Calculated properties

crystal	system	functional	remark	result
CHCHCHC* → CHCHCH* + C* on Rh(100)	-	optB88-vdW//rev-vdW-DF2	the same calculation in rev-vdW-DF2 missed its lab check	activation barrier from the adsorbed reactant 0.76 eV
pre-reaction complex for the gas-phase abstraction reaction Ga(C2H5)3 + O → Ga(C2H4)(C2H5)2 + OH	triplet	PW6B95-D3(BJ)//ωB97X-D3(BJ)	not checked against measurements	enthalpy at 298 K relative to the separated reactants -155.4 kJ/mol
protolytic elimination of CH3CHCH2 from Rh(CH2CHCH2)(CO)2 + PH3 to form Rh(PH2)(CO)2 in the gas phase	-	CCSD(T)//ωB97X-D3(BJ)	the same calculation in ωB97M-V missed its lab check on activation energies; its basis overbinds saddles with such heavy atoms, so the barrier is probably too low	transition-state enthalpy at 298 K (relative to the separated reactants, singlet path, step 2 of 2) 76.7 kJ/mol
reactant complex of the gas-phase protolysis Rh(Me-amd)(CO)2 + N2H4 → Rh(NH2NH)(CO)2 + HMe-amd	singlet; HMe-amd: N,N'-dimethylacetamidine, Me-amd: N,N'-dimethylacetamidinate	ωB97M-V//ωB97X-D3(BJ)	not checked against measurements	enthalpy at 298 K relative to the separated reactants -22.9 kJ/mol